DFT results

| formula | symmetry | method | result |
|---|---|---|---|
| intermetallic CuAu2Zn3 | Cmmm, no. 65 | r2SCAN | plasma frequency 8.65 eV; rms Fermi velocity 13.2 ×10⁵ m/s; resistivity times mean free path 8.91 ×10⁻¹⁶ Ω m²; lowest plasma frequency 8.55 eV; highest plasma frequency 8.78 eV; resistivity times mean free path along best axis 8.57 ×10⁻¹⁶ Ω m² |
| Y2ScRuGa3Ge2 | Amm2, no. 38 | r2SCAN | plasma frequency 1.97 eV; rms Fermi velocity 3.31 ×10⁵ m/s; resistivity times mean free path 44.4 ×10⁻¹⁶ Ω m²; lowest plasma frequency 1.66 eV; highest plasma frequency 2.36 eV; resistivity times mean free path along best axis 31.9 ×10⁻¹⁶ Ω m² |
| Zr3IrPt2Al3 | P-62m | r2SCAN | plasma frequency 3.03 eV; rms Fermi velocity 3.44 ×10⁵ m/s; resistivity times mean free path 21.1 ×10⁻¹⁶ Ω m²; lowest plasma frequency 2.38 eV; highest plasma frequency 4.03 eV; resistivity times mean free path along best axis 12.8 ×10⁻¹⁶ Ω m² |
| intermetallic Mg2ZnAl | Pmmm, no. 47 | r2SCAN | plasma frequency 8.54 eV; rms Fermi velocity 12.3 ×10⁵ m/s; resistivity times mean free path 8.62 ×10⁻¹⁶ Ω m²; lowest plasma frequency 8.24 eV; highest plasma frequency 8.71 eV; resistivity times mean free path along best axis 8.24 ×10⁻¹⁶ Ω m² |
| intermetallic ScPd2Au | Pmmn, no. 59 | r2SCAN | plasma frequency 4.59 eV; rms Fermi velocity 5.86 ×10⁵ m/s; resistivity times mean free path 14.4 ×10⁻¹⁶ Ω m²; lowest plasma frequency 4.06 eV; highest plasma frequency 5.48 eV; resistivity times mean free path along best axis 10.7 ×10⁻¹⁶ Ω m² |
| Sc5Ga2 | Ibam | r2SCAN | plasma frequency 1.84 eV; rms Fermi velocity 1.76 ×10⁵ m/s; resistivity times mean free path 27.9 ×10⁻¹⁶ Ω m²; lowest plasma frequency 1.61 eV; highest plasma frequency 2.03 eV; resistivity times mean free path along best axis 23.9 ×10⁻¹⁶ Ω m² |
| WRu3 | I4/mmm | r2SCAN | plasma frequency 6.52 eV; rms Fermi velocity 5.51 ×10⁵ m/s; resistivity times mean free path 6.83 ×10⁻¹⁶ Ω m²; lowest plasma frequency 6.18 eV; highest plasma frequency 6.69 eV; resistivity times mean free path along best axis 6.52 ×10⁻¹⁶ Ω m² |
| Ca2Pt3Ga | R-3m | r2SCAN | plasma frequency 4.18 eV; rms Fermi velocity 5.76 ×10⁵ m/s; resistivity times mean free path 17.0 ×10⁻¹⁶ Ω m²; lowest plasma frequency 4.05 eV; highest plasma frequency 4.42 eV; resistivity times mean free path along best axis 15.0 ×10⁻¹⁶ Ω m² |
| DyPtGa | Pnma | r2SCAN | plasma frequency 4.13 eV; rms Fermi velocity 5.04 ×10⁵ m/s; resistivity times mean free path 15.4 ×10⁻¹⁶ Ω m²; lowest plasma frequency 3.43 eV; highest plasma frequency 4.50 eV; resistivity times mean free path along best axis 12.6 ×10⁻¹⁶ Ω m² |
| lanthanum nickel aluminum nitride (LaNiAlN) | P4/nmm, no. 129 | r2SCAN | plasma frequency 4.02 eV; rms Fermi velocity 5.24 ×10⁵ m/s; resistivity times mean free path 16.7 ×10⁻¹⁶ Ω m²; lowest plasma frequency 3.91 eV; highest plasma frequency 4.07 eV; resistivity times mean free path along best axis 16.4 ×10⁻¹⁶ Ω m² |
| intermetallic La3NiIr | C2/m, no. 12 | r2SCAN | plasma frequency 2.54 eV; rms Fermi velocity 3.16 ×10⁵ m/s; resistivity times mean free path 25.2 ×10⁻¹⁶ Ω m²; lowest plasma frequency 2.28 eV; highest plasma frequency 2.92 eV; resistivity times mean free path along best axis 19.8 ×10⁻¹⁶ Ω m² |
| sodium gold germanide (NaAu3Ge) | Pa-3, no. 205 | r2SCAN | plasma frequency 0.91 eV; rms Fermi velocity 2.71 ×10⁵ m/s; resistivity times mean free path 178 ×10⁻¹⁶ Ω m² |
| La8As4Se3 | C2/m, no. 12 | r2SCAN+rVV10 | plasma frequency 2.79 eV; rms Fermi velocity 4.07 ×10⁵ m/s; resistivity times mean free path 29.1 ×10⁻¹⁶ Ω m²; lowest plasma frequency 2.63 eV; highest plasma frequency 2.92 eV; resistivity times mean free path along best axis 27.7 ×10⁻¹⁶ Ω m² |
| barium nickel germanide (BaNi3Ge2) | P6_3/mmc, no. 194 | r2SCAN | plasma frequency 4.47 eV; rms Fermi velocity 4.93 ×10⁵ m/s; resistivity times mean free path 13.7 ×10⁻¹⁶ Ω m²; lowest plasma frequency 1.84 eV; highest plasma frequency 5.31 eV; resistivity times mean free path along best axis 9.87 ×10⁻¹⁶ Ω m² |
| Mn2TaSi | Fm-3m | r2SCAN | plasma frequency 3.18 eV; rms Fermi velocity 2.65 ×10⁵ m/s; resistivity times mean free path 13.5 ×10⁻¹⁶ Ω m²; spin polarisation of current -100 % |
| intermetallic Rb5Cd2Tl11 | Amm2, no. 38 | r2SCAN | plasma frequency 2.30 eV; rms Fermi velocity 5.59 ×10⁵ m/s; resistivity times mean free path 62.5 ×10⁻¹⁶ Ω m²; lowest plasma frequency 0.54 eV; highest plasma frequency 3.87 eV; resistivity times mean free path along best axis 23.6 ×10⁻¹⁶ Ω m² |